DFT results

Rb2HgTe [Fm-3m, #225]
functional: r2SCAN shifted to the HSE06 gap with spin–orbit coupling
direct absorption at 589 nm: 0.00 per μm
efficiency of an ideal solar cell 0.5 μm thick by direct absorption: 18.0 %

Pb5(AsO4)3Cl [P6_3/m, #176]
functional: HSE
computed least direct gap: 4.52 eV
computed band gap with spin-orbit coupling: 3.97 eV
computed least direct gap with spin-orbit coupling: 4.17 eV

Ra4US6 [R-3c, #167]
functional: r2SCAN+rVV10
electrons per atom (filled shells, U 6d): 2.5
electrons per atom (filled shells, U 5f): 2.9
band centre from the valence band top (filled shells, U 5f): -0.89 eV
electrons per atom (filled shells, S 3p): 5.1
band centre from the valence band top (filled shells, S 3p): -2.61 eV

TlAgCoCl4 [I-4, #82]
functional: r2SCAN+U+rVV10 shifted to the HSE06 gap
refractive index at long wavelengths: 1.84
electronic permittivity: 3.37
refractive index at 589 nm: 1.88
birefringence at long wavelengths: 0.099
birefringence at 589 nm: 0.110
Abbe number: 26